Simulation summary

We ran DFT (r2SCAN) on Sc4PdNi2Cu [R-3m] (+1% biaxial strain in the (10-10) plane) and found that its frequency of the lowest Γ-point optical mode (negative values denote imaginary frequencies) is 71.39 cm-1. When NiPtPb2 [P-3m1] is calculated with DFT (PBEsol), the frequency of the lowest Γ-point optical mode (negative values denote imaginary frequencies) is 98.62 cm-1.